Simulation summary

Calculations on IrRu2 (space group Immm) with DFT (PBEsol) yield a density of states within about 0.2 eV of the Fermi level of 1.000 states/eV per atom and a mean Fermi velocity of 5.631 10⁵ m/s.

Calculations on NaAs2 (space group Fd-3m) with MS2 (remark: doubtful) yield a density of states within about 0.2 eV of the Fermi level of 0.272 states/eV per atom.